DFT results

| Crystal | Symmetry | Case | Method | G [GPa] | Young's modulus E [GPa] |
|---|---|---|---|---|---|
| ThSeS | P21/m | - | r²SCAN+rVV10 | 45 | 118 |
| Cr2AlSi3 | C2 | no spin | r2SCAN | 135 | 329 |
| RbVO2F | Pmm2 | - | r²SCAN+rVV10 | 28.7 | 75 |
| Na2ZnAu2Te3 | P63mc | - | r2SCAN | 14 | 37 |
| half-Heusler GdPtBi | - | - | r2SCAN | 44 | 114 |
| Lu3SnC | Pm-3m | - | r2SCAN | 77.5 | 184 |
| Li2BO | P-3m1 | - | PBE | 92 | 218 |
| DyPd2Ga | Pnma | - | PBE | 32.3 | 88 |
| Hg3Au2S4 | P-42c | - | r²SCAN+rVV10 | 9 | 26 |
| Ag2BaTe2 | I4/mmm | no spin | r²SCAN+rVV10 | 17 | 45 |
| NaYF4 | P3 | - | r2SCAN | 44.6 | 114 |
| PbIr2Se3 | P21 | - | r²SCAN+rVV10 | 73 | 186 |
| ScRe2 | P63/mmc | - | PBE | 74 | 200 |
| NaBO2 | P21 | - | r²SCAN+rVV10 | 42 | 105 |
| CeTi3N5 | Cmcm | - | PBE | 141.1 | 350 |
| Li5SrYbBi3 | I4mm | - | r²SCAN+rVV10 | 25.7 | 61.4 |